First-principles data

- Y<sub>3</sub>Ru<sub>2</sub>In intermetallic in P4/mmm: hybrid DFT (HSE06) N(E) within ~0.2 eV of E<sub>F</sub> 0.416 states/eV per atom
- Mg<sub>4</sub>Se<sub>3</sub>S in P-43m: hybrid DFT (HSE06) (remark: doubtful: it includes the strain energy of another functional's geometry) heat of formation -1.44 eV atom⁻¹
- Mg3PtAu2 in P4/mmm: DFT (LDA) (remark: doubtful: it includes the strain energy of another functional's geometry) heat of formation -0.71 eV atom⁻¹
- MoReS<sub>3</sub>Se in P3m1, pressure: 2 GPa: DFT (LDA) magnetization M 0.00 Bohr magnetons per atom
- 2H-WTe2 in P63/mmc, at 1 GPa: r2SCAN+rVV10 computed electronic band gap 0.91 eV; vs observed: WTe2 (1T', 6-layer polytype): band gap 0.06 eV (quantum spin Hall monolayer on bilayer graphene/6H-SiC, ARPES)
- vanadium(II) selenide in P6<sub>3</sub>/mmc, (10-10) biaxial strain, ε = -1.2%: hybrid DFT (HSE06) (remark: not the ground state) magnetization M 1.50 Bohr magnetons per atom
- WGa<sub>12</sub> intermetallic in Im-3, same cell size and shape as WAl<sub>12</sub>: optB88-vdW N(E) within ~0.4 eV of E<sub>F</sub> 0.309 states/eV per atom
- Ge<sub>2</sub>Mg<sub>3</sub>ZnO<sub>6</sub> in P4mm: r2SCAN+rVV10 cell volume per atom 14.0 A^3/atom